DFT results

According to r2SCAN meta-GGA, ordered CaSe0.25S0.75 (P4/mmm) has a bulk modulus of 59 GPa.